{"compound": "gaseous P(NH2)(NHtBu)2", "system": "name: aminobis(tert-butylamino)phosphine", "method": "B2GP-PLYP-D3(BJ)//ωB97X-D3(BJ)", "remark": "not checked against measurements", "ionization energy without geometry relaxation [eV]": 7.81, "ionization energy (adiabatic) [eV]": 6.71}
{"compound": "gaseous AsMe2(NEtMe)", "system": "name: (ethylmethylamino)dimethylarsine", "method": "CCSD(T)//ωB97X-D3(BJ)", "remark": "not checked against measurements", "ionization energy without geometry relaxation [eV]": 7.99, "ionization energy (adiabatic) [eV]": 7.31}
{"compound": "gaseous Sn(dmae)2", "system": "name: bis(2-dimethylaminoethoxo)tin", "method": "B2GP-PLYP-D3(BJ)//ωB97X-D3(BJ)", "remark": "not checked against measurements", "ionization energy without geometry relaxation [eV]": 7.23, "ionization energy (adiabatic) [eV]": 6.81}
{"compound": "gaseous TeCl(NiPr2)", "system": "name: chloro(diisopropylamido)tellurium", "method": "B2GP-PLYP-D3(BJ)//ωB97X-D3(BJ)", "remark": "not checked against measurements", "ionization energy without geometry relaxation [eV]": 7.95, "E(neutral) − E(anion) with both at the neutral equilibrium geometry [eV]": 0.11, "adiabatic electron affinity E_ea [eV]": 1.49, "vertical detachment energy of the anion [eV]": 2.99}
{"compound": "gaseous Pd(NH2)(hfac)", "system": "name: amido(hexafluoroacetylacetonato)palladium", "method": "r2SCAN-D4//ωB97X-D3(BJ)", "remark": "not checked against measurements", "ionization energy without geometry relaxation [eV]": 8.77, "ionization energy (adiabatic) [eV]": 8.06, "E(neutral) − E(anion) with both at the neutral equilibrium geometry [eV]": 1.83, "adiabatic electron affinity E_ea [eV]": 2.26, "vertical detachment energy of the anion [eV]": 2.84}
{"compound": "gaseous PdF(acac)", "system": "name: (acetylacetonato)fluoropalladium", "method": "PBE0-D3(BJ)//ωB97X-D3(BJ)", "remark": "not checked against measurements", "ionization energy without geometry relaxation [eV]": 8.85, "ionization energy (adiabatic) [eV]": 8.66, "E(neutral) − E(anion) with both at the neutral equilibrium geometry [eV]": 1.57, "adiabatic electron affinity E_ea [eV]": 2.13, "vertical detachment energy of the anion [eV]": 2.91}
{"compound": "gaseous Ta(NtBu)F", "system": "name: (tert-butylimido)fluorotantalum", "method": "CCSD(T)//ωB97X-D3(BJ)", "remark": "not checked against measurements", "ionization energy without geometry relaxation [eV]": 7.30, "ionization energy (adiabatic) [eV]": 7.18, "E(neutral) − E(anion) with both at the neutral equilibrium geometry [eV]": 1.01, "adiabatic electron affinity E_ea [eV]": 1.33, "vertical detachment energy of the anion [eV]": 1.82}
{"compound": "gaseous PdCpH", "system": "name: (cyclopentadienyl)hydridopalladium", "method": "r2SCAN-D4//ωB97X-D3(BJ)", "remark": "not checked against measurements", "ionization energy without geometry relaxation [eV]": 7.39, "adiabatic ionization potential with rearrangement of the cation [eV]": 6.53, "E(neutral) − E(anion) with both at the neutral equilibrium geometry [eV]": 1.10, "adiabatic electron affinity E_ea [eV]": 1.49}
{"compound": "gaseous Ti(OMe)4", "system": "name: tetramethoxotitanium", "method": "CCSD(T)//ωB97X-D3(BJ)", "remark": "not checked against measurements", "ionization energy without geometry relaxation [eV]": 9.82, "ionization energy (adiabatic) [eV]": 8.92, "adiabatic electron affinity E_ea [eV]": 0.23}
{"compound": "gaseous MgCp2(OH2)", "system": "name: aquabis(cyclopentadienyl)magnesium", "method": "r2SCAN-D4//ωB97X-D3(BJ)", "remark": "not checked against measurements", "ionization energy without geometry relaxation [eV]": 7.19, "ionization energy (adiabatic) [eV]": 6.98}
{"compound": "gaseous SnMe3(SMe)", "system": "name: (methanethiolato)trimethyltin", "method": "CCSD(T)//ωB97X-D3(BJ)", "remark": "not checked against measurements", "ionization energy without geometry relaxation [eV]": 8.45, "ionization energy (adiabatic) [eV]": 8.14}
{"compound": "gaseous SeMePh", "system": "name: methyl(phenyl)selenium", "method": "ωB97M-V//ωB97X-D3(BJ)", "remark": "not checked against measurements", "ionization energy without geometry relaxation [eV]": 7.78, "ionization energy (adiabatic) [eV]": 7.69}
{"compound": "gaseous ZnCl2(NHMe2)", "system": "name: dichloro(dimethylamine)zinc", "method": "CCSD(T)//ωB97X-D3(BJ)", "remark": "not checked against measurements", "ionization energy without geometry relaxation [eV]": 10.45, "adiabatic IP (cation fragments into a weakly bound complex) [eV]": 9.06, "adiabatic electron affinity E_ea [eV]": 0.39, "vertical detachment energy of the anion [eV]": 1.75}
{"compound": "gaseous SnH3(hmds)", "system": "name: (bis(trimethylsilyl)amido)trihydridotin", "method": "r2SCAN-D4//ωB97X-D3(BJ)", "remark": "not checked against measurements", "ionization energy without geometry relaxation [eV]": 8.05, "ionization energy (adiabatic) [eV]": 7.64, "adiabatic electron affinity E_ea [eV]": 0.31, "vertical detachment energy of the anion [eV]": 1.93}
{"compound": "gaseous MnCp(CO)2(CNMe)", "system": "name: dicarbonyl(cyclopentadienyl)(methyl isocyanide)manganese", "method": "B2GP-PLYP-D3(BJ)//ωB97X-D3(BJ)", "remark": "not checked against measurements; the double hybrid and the other functionals disagree", "ionization energy without geometry relaxation [eV]": 7.69, "ionization energy (adiabatic) [eV]": 7.72}